Computed values

Within r2SCAN, cubic TiPdZnIn in F-43m is found to have a D_calc of 8.481 g cm⁻³, a mean NN distance of 2.771 Å, a cell length a of 6.399 Å and an average nearest-neighbor distance at the 8-coordinate Zn site of 2.771 Å.